Simulation summary

formula	space group	theory	result
Y6In3O2	I4/mmm	r2SCAN meta-GGA	volume 25 Å³ per atom
Ag7Zn4Al	C2/m	r2SCAN meta-GGA	mean Bader basin volume (Ag) 18.1 Å³; mean Bader basin volume (Zn) 13.6 Å³; mean Bader basin volume (Al) 10.6 Å³
Sr2Al2Ge2P	C2/m	r2SCAN meta-GGA	reflectance (450 nm) 44 %; reflectance (550 nm) 40 %; reflectance (633 nm) 42 %; reflectance (650 nm) 43 %
Ti-Nb-Mo compound Ti2Nb6Mo	P-1	r2SCAN meta-GGA	elastic constant (C24) 3.5 GPa; elastic constant (C25) -7.1 GPa; elastic constant (C26) 6.5 GPa; elastic constant (C34) -0.2 GPa; elastic constant (C35) 4.2 GPa; elastic constant (C36) -7.8 GPa
AuCrTe4	P2/m	r2SCAN+rVV10	mean Bader charge (Au) -0.26 e; mean Bader charge (Cr) 0.98 e; mean Bader charge (Te) -0.18 e
Y-Hf-Zn compound Y2Hf3Zn2	R3m	r2SCAN meta-GGA	mean Bader charge (Y) 1.43 e; mean Bader charge (Hf) -0.08 e; mean Bader charge (Zn) -1.31 e
PdTiTeO6	P-31c	r2SCAN meta-GGA	mean spins with what they induce (Pd) 1.93 μB
Sr2MnPt7P3	I-4m2	r2SCAN meta-GGA	magnetisation 0.25 T; spin polarisation at Fermi level 10 %
alpha-CeIr2Si2	-	r2SCAN meta-GGA	sizes of spin moments (with spin-orbit coupling, Ce) 0.71 μB
AgCu3Co4O12	Im-3	r2SCAN+U	volume 9 Å³ per atom
Pd4Cu3Ag	P4/mmm	r2SCAN meta-GGA	colour CIELAB (L*) 81; colour CIELAB (a*) 0.00; colour CIELAB (b*) 4; colour CIELAB (C*) 4
ScVF7	Cmcm	r2SCAN+U	volume 13 Å³ per atom
Sr2NiH6	Cmce	r2SCAN meta-GGA	quadrupole coupling size (Ni) 11.0 MHz; highest NQR line (Ni) 5.55 MHz
Zr3Cu4Si6 (zirconium copper silicide)	I4/mmm	r2SCAN meta-GGA	colour CIELAB (L*) 78; colour CIELAB (a*) 0.00; colour CIELAB (b*) 5; colour CIELAB (C*) 5
SrCrF5 (strontium chromium fluoride)	P212121	r2SCAN+U	mean Bader basin volume (Sr) 16.8 Å³; mean Bader basin volume (Cr) 7.4 Å³; mean Bader basin volume (F) 13.7 Å³
Ce2Rh6H (cerium rhodium hydride)	Fm-3m	r2SCAN meta-GGA	interband ε2 (3 eV) 24; interband ε2 (5 eV) 20
YBiCr2O8	F222	r2SCAN+U	effective density of valence states at 300 K 7.2e+19 per cm³; distance to the next valence band of its spin 0.43 eV; distance to the valence top of the other spin 1.89 eV
Ba6SrZr(BO3)6	R-3	r2SCAN meta-GGA	hole mass (in the ab plane) 8.7 m_e; hole mass (along c) 6.0 m_e
Ca-Mn-Pt compound Ca2MnPt2	Immm	r2SCAN meta-GGA	net magnetic moment 0.0 μB per atom
LiMnInBr4 (lithium manganese indium bromide)	P21/m	r2SCAN+U+rVV10	electron density of states mass 2.9 m_e; effective density of conduction states at 300 K 1.2e+20 per cm³; distance to the next conduction band of its spin 0.00 eV; hole mass 1.6 m_e; hole density of states mass 3.1 m_e; effective density of valence states at 300 K 1.4e+20 per cm³
Dy2Mn3Cu9P7 (dysprosium manganese copper phosphide)	P-6	r2SCAN meta-GGA	elastic constant (C11) 203 GPa; elastic constant (C12) 80.4 GPa; elastic constant (C13) 73.1 GPa; elastic constant (C33) 217 GPa; elastic constant (C44) 51.1 GPa
CuHgPO4	C2/m	r2SCAN meta-GGA	theoretical band gap 1.6 eV
Ca3SbO6	R-3	r2SCAN meta-GGA	sizes of spin moments (with spin-orbit coupling, O) 0.16 μB; net spin moment (with spin-orbit coupling) 1.00 μB per formula unit
Rb3Ta2NCl10	I4/mmm	r2SCAN+rVV10	distance to the next valence band 0.00 eV